formula; space group; case; method; remark; electron affinity [eV]; measured
ordered GaTe0.5Se0.5; #186; ultrathin sheet, thickness of 2 layers; optB88-vdW; doubtful; 4.2; -
GeSi2(001); #15; film thickness: 12.9 Å, termination: H; DFT-PBE; -; 3.8; -
Al6P4SbAs(010); #8; 11.9 Å thick; DFT-PBEsol; -; 4.5; -
w-BN(11-20); -; 6.4 Å thick; DFT (LDA); -; 3.3; BN (cubic, F-43m): electron affinity = -0.3 eV
Janus PtSSe; #156; ultrathin sheet, thickness of 3 layers; DFT-r2SCAN; doubtful; 5.8; -
MgF2; -; film, in (100) orientation,, thickness ~9 Å, Cl replacing the outermost F atoms; HSE06@PBE; -; 3.5; -
3R-MoSSe; #160; ultrathin sheet, thickness of 2 layers; r²SCAN+rVV10; doubtful; 5.0; -
zinc-blende BP(110); -; 8.0 Å thick; DFT-PBE; -; 5.1; -
ordered Al0.5Ga0.5N(100); #29; 13.7 Å thick; DFT-PBEsol; -; 3.7; -
tetragonal HfO2(100); -; 10.8 Å thick; HSE06@PBE; -; 1.6; HfO2 (phase not stated): electron affinity = 2.5 eV
Al3AsSb2(010); #44; 12.7 Å thick; PBE0@PBE; -; 3.8; -
In2AlP2Sb(100); #44; 8.4 Å thick; DFT-PBEsol; -; 4.0; -
GaInO3(0001); #148; 9.4 Å thick; DFT-PBEsol; -; 4.5; -
BiSbTe3; R3m; sheet, 1 layer; PBE+D3; -; 4.4; -
CdI2-type HfS2; -; ultrathin sheet, thickness of 2 layers; revPBE; -; 5.0; -
KAg3Se2(110); #12; 12.7 Å thick; PBE+D3(BJ); -; 3.3; -
rock-salt NaI(110); -; 9.1 Å thick; DFT-r2SCAN; -; 2.0; NaI (Fm-3m): electron affinity = 1.5 eV
ordered Sc0.5Ga0.5N(11-20); #156; 8.5 Å thick; DFT-HSE06; -; 2.2; -
In2SiS(11-20); #160; 4.3 Å thick; r²SCAN+rVV10; -; 3.7; -
Cs2PdI6(100); #139; 18.5 Å thick; DFT-PBEsol; -; 5.3; -
ordered Mg0.5Hg0.25Zn0.25O(010); #38; 15.9 Å thick; revPBE+D3(BJ); -; 4.9; -
MgTiO3; -; (0001) film, about 9 Å thick, with Sn for the outermost Mg; DFT (LDA); -; 3.2; -
ordered Sb2S1.5Se1.5; #10; ultrathin sheet, thickness of 3 layers; r²SCAN+D3(BJ); -; 4.9; -
ZrSiC2(10-10); #186; 14.2 Å thick; HSE06@PBE; -; 2.8; -
antifluorite Li2Te; Fm-3m; (111) surface, 11.2 Å film; PBE+D3(BJ)+SOC; -; 1.7; -
Cd2HgCl6; #12; ultrathin sheet, layer number N = 1; PBE+D3(BJ); -; 4.8; -
Li2NbBiO6(11-20); #148; 7.9 Å thick; HSE06@PBE; -; 6.0; -
ZrGeO4(100); #119; 7.6 Å thick; DFT-PBEsol; -; 3.9; -
SiO2(100); #33; 5.1 Å thick; HSE06@PBE; -; 2.3; SiO2 (amorphous): electron affinity = 0.9 eV (298 K)
In2Te5; -; ultrathin sheet; WC; -; 3.9; -
KAgSb2S4; C2; (100) surface, 13.6 Å film; r²SCANh; -; 3.1; -
ordered GaP0.4As0.4Sb0.2(11-20); #160; 4.1 Å thick; PBE+D3; -; 3.8; -